[PBEsol] monoclinic ordered GeS₀.₅Te₀.₅ (Cm): m_h* (harmonic average over directions) = 0.071 m₀
[PBEsol] TaO2F (P4/mmm) (remark: doubtful): m_h* (harmonic average over directions) = 1.732 m₀
[PBEsol] anti-K2NiF4-type Ca₄As₂O: m_h* (harmonic average over directions) = 0.429 m₀
[r2SCAN+D3(BJ)] monoclinic tin tetrachloride (P2/c) (remark: doubtful): m_h* (harmonic average over directions) = 1.981 m₀
[LAK] trigonal Cu₂ScGaO₄ (P-3m1), 1/1 superlattice (remark: doubtful): m_h* (harmonic average over directions) = 1.540 m₀
[r2SCAN] monoclinic ordered ZnTe₀.₂₅Se₀.₂₅S₀.₅ (Cm), 1/1 superlattice: m_h* (harmonic average over directions) = 0.362 m₀
[r2SCAN] trigonal ZrSnSe₄ (P3m1) (remark: doubtful): m_h* (harmonic average over directions) = 0.525 m₀
[PBEsol] In2Al2As3Sb (C2): m_h* (harmonic average over directions) = 0.091 m₀
[LDA] trigonal ordered Cd₀.₂₅Mg₀.₂₅Zn₀.₅S (P3m1): m_h* (harmonic average over directions) = 0.490 m₀
[SCAN] cubic cesium thallium trichloride (Fm-3m): m_h* (harmonic average over directions) = 0.588 m₀
[PBE] K2ClI (R-3m) (remark: doubtful): m_h* (harmonic average over directions) = 1.332 m₀
[PBEsol] triclinic ordered Ge₀.₅Sn₀.₂₅Si₀.₂₅O₂ (P1), 1/1 superlattice: m_h* (harmonic average over directions) = 3.282 m₀
[MS2] monoclinic ordered Sn₀.₅Ge₀.₅Te₀.₂₅S₀.₂₅Se₀.₅ (Pm), 3/3 superlattice (remark: doubtful: the gap is so narrow that the bands may be inverted): m_h* (harmonic average over directions) = 0.329 m₀
[PBEsol] BaSrZr2O6 (P4/mmm) (remark: doubtful): m_h* (harmonic average over directions) = 1.230 m₀
[PBEsol] trigonal YInAlN₃ (P3m1): m_h* (harmonic average over directions) = 0.710 m₀
[PBEsol] chalcopyrite AgAlS2 (I-42d): m_h* (harmonic average over directions) = 0.686 m₀
[r2SCAN] SnSiO4 (Pmn21): m_h* (harmonic average over directions) = 1.603 m₀
[mBJ] rhombohedral PbSnSTe (R3m): m_h* (harmonic average over directions) = 0.153 m₀
[optB86b-vdW] monoclinic InAlO₃ (Cm) (remark: doubtful): m_h* (harmonic average over directions) = 3.382 m₀
[PBEsol] KTlPb2I6 (C2/m), 2 + 2 superlattice (remark: doubtful): m_h* (harmonic average over directions) = 0.593 m₀
[PBE+D3] trigonal InBPSb (P3m1): m_h* (harmonic average over directions) = 0.205 m₀
[r2SCAN] hexagonal HfSi₂C₃ (P6₃mc): m_h* (harmonic average over directions) = 0.538 m₀
[LDA] tetragonal ordered TiPtGe₀.₅Si₀.₅ (P-4m2): m_h* (harmonic average over directions) = 0.708 m₀
[PBE] tetragonal ordered Al₀.₅Ga₀.₅P (P-4m2), 4/4 superlattice: m_h* (harmonic average over directions) = 0.303 m₀
[PBEsol] monoclinic ordered GaAl₀.₅In₀.₅O₃ (Cm), 1/1 superlattice: m_h* (harmonic average over directions) = 3.040 m₀
[PBEsol] monoclinic ordered Cd₀.₇₅Zn₀.₂₅Te₀.₂₅S₀.₂₅Se₀.₅ (Pm), 1/1 superlattice (remark: doubtful: the cells may differ in a second way, such as a distortion that only some of them made, so their differences needn't come from the stated change): m_h* (harmonic average over directions) = 0.196 m₀
[PBE] AlIn2GaN4 (Pm), 2 + 2 superlattice: m_h* (harmonic average over directions) = 0.282 m₀
[PBEsol] trigonal ordered Ga₀.₅Al₀.₅As (P3m1): m_h* (harmonic average over directions) = 0.161 m₀
[LDA] PbFCl-type BaFI (remark: doubtful): m_h* (harmonic average over directions) = 0.846 m₀
[mBJ] tetragonal ordered Mg₀.₅Zn₀.₂₅Cd₀.₂₅Te (P-4m2), 2/2 superlattice: m_h* (harmonic average over directions) = 0.454 m₀
[PBE+D3] wurtzite aluminum arsenide (P6₃mc): m_h* (harmonic average over directions) = 0.302 m₀
[PBE] tetragonal ordered Al₀.₅Ga₀.₅Sb (P-4m2): m_h* (harmonic average over directions) = 0.067 m₀